When Hf2TaIr5 in Pbam is calculated with DFT-LDA (remark: doubtful: it includes the strain energy of another functional's geometry), the energy of mixing from Hf3Ir5 and Ta3Ir5 in the Pbam structure is -16.31 meV/atom.
When Hf3Ir10Ta3 in P2/m is calculated with DFT-LDA (remark: doubtful: it includes the strain energy of another functional's geometry), the energy of mixing from Hf3Ir5 and Ta3Ir5 in the Pbam structure is 7.452 meV/atom.